fluorite-type silica (#225) by GGA-PBE → lowest optical phonon at the zone centre (negative if imaginary) 254.1 cm⁻¹, mean electronic relative permittivity 4.463, long-wavelength refractive index (mean over directions) 2.113, birefringence (extraordinary less ordinary index) 0.000 [expt.: SiO2 (amorphous): refractive index = 1.458 (visible); SiO2 (quartz, P3121): size of the birefringence = 0.009 (approximate value); SiO2 (α-quartz, P3121): electronic permittivity = 2.4]
TiW (Cmmm), -3% biaxial strain in the (001) plane, other dimensions held by GGA-PBE → lowest optical phonon at the zone centre (negative if imaginary) 157.5 cm⁻¹
cubic TaZn2 (#227), at the lattice parameters of HfZn2 by GGA-PBE → density of states within about 0.2 eV of the Fermi level 0.450 states/eV per atom
monoclinic AgP2VSe6 (#5) by r2SCAN+rVV10 (remark: doubtful: it includes the strain energy of another functional's geometry) → energy of formation -0.37 eV per atom